Task: estimate the HSE06+D3 result for HfSn₄Se₁₀ in P3̄m1 (-1.5% uniaxial strain along [1-100]).
Answer: calculated bandgap energy 1.06 eV

Q: What does PBEsol give for Nb6Mo5Al in Immm?
A: The electronic density of states near the Fermi level (within about 0.4 eV) is 0.644 states/eV per atom.

Q: What does HSE06 give for PtWSe4 in R-3m?
A: The electronic density of states near the Fermi level (within about 0.2 eV) is 0.118 states/eV per atom.

Q: What does HISS give for URhAl in P6̄2m (+0.75% uniaxial strain along [0001])?
A: The electronic density of states near the Fermi level (within about 0.2 eV) is 0.432 states/eV per atom, the spin polarization near the Fermi level is 9.56 % and the largest atomic spin magnetic moment is 1.981 μ_B.
Experiment gives unstrained URhAl (ZrNiAl type, P-62m) an ordered moment of 0.94 μB (for U, polarized neutron diffraction).

Task: estimate the PBEsol result for RuF₂Cl₂ in Cmmm (on the lattice of RuF2Br2).
Answer: magnetic moment 0.40 Bohr magnetons per atom

Q: What does r2SCAN give for Ni₈AgAu₃ in P6̄m2 (remark: doubtful: two programs disagree under PBEsol)?
A: The spin polarization near the Fermi level is -70.79 %.

Q: What does r2SCAN give for AgSnSb in P3m1 (+0.5% biaxial strain in the (0001) plane)?
A: The volume is 25.6 Å³ per atom.

Q: What does LDA give for Sc₂PtCoGa₄ in Amm2?
A: The electronic density of states near the Fermi level (within about 0.2 eV) is 0.616 states/eV per atom.

Task: estimate the r2SCAN result for Rb₃NbO₈ in I4̄2m.
Answer: Hill-averaged shear modulus G_H 15.62 GPa, VRH-averaged elastic modulus E 40.66 GPa, elastic constant C11 77.24 GPa, elastic constant C12 25.39 GPa and elastic constant C13 15.94 GPa

Task: estimate the PBEsol result for a two-dimensional (2D) nanosheet of YTeCl (on the lattice of BiTeCl) (remark: doubtful).
Answer: ionization energy 6.14 eV

Q: What does SCAN give for NaCN in R3m?
A: The calculated bandgap energy is 5.82 eV.

Task: estimate the r2SCAN result for CuAlO₂ in I4̄2d.
Answer: heat of formation -2.14 eV per atom